Simulation summary

Calculations on NbPd6W (space group Pmm2, orthorhombic) with r²SCAN yield a principal EFG component V_zz at the Nb site of 5.07 ×10²¹ V/m², a quadrupole asymmetry parameter for niobium of 0.23, an absolute value of eQV_zz/h at the niobium nucleus of 39.3 MHz, a highest-frequency Nb NQR line of 6.52 MHz, a principal EFG component V_zz at the W site of 8.11 ×10²¹ V/m² and a quadrupole asymmetry parameter for tungsten of 0.51. With r²SCAN, we obtain for Ir6Si4Zr (space group P-6m2, hexagonal) a volume per atom of 14.4 Å^3/atom.